Calculated properties

Within HSE06, with a core hole and no reference, Sn3W2O9 in P2_1/c (element: O) is found to have a mean O 1s core-level binding energy from HSE06 core-hole calculations of 528.63 eV. schafarzikite-type ZnSb2O4 (element: O) was studied in HSE06, with a core hole and no reference, where its mean O 1s core-level binding energy from HSE06 core-hole calculations equals 527.69 eV.